crystal & functional & remark & result \\
\hline
cyclo[C(C(CH2)2)CH(O)CHC(CH)CHCH] adsorbed on Ru(0001) & RPBE//rev-vdW-DF2 & the same calculation in rev-vdW-DF2 missed its lab check & formation energy (against CH4(g), H2O(g) and H2(g)) 12.63 eV \\
BH$_{2}$ adsorbed on the Mo(111) surface & optB88-vdW//rev-vdW-DF2 & the same calculation in rev-vdW-DF2 missed its lab check & formation energy (against BH3(g) and H2(g)) -2.32 eV \\